First-principles data

Compound, Case, Method, Zr-O internuclear distance across the new bond in the optimized product structure [Å]
"m-HfO2(-111) surface with mixed hydroxylation, 2.3 bridging and 2.3 terminal OH per nm²", "reaction O-H* + Zr(NMe2)4 → O-Zr(NMe2)3* + HNMe2 (first ligand exchange), 1.31 nm² cell", r2SCAN+rVV10, 1.93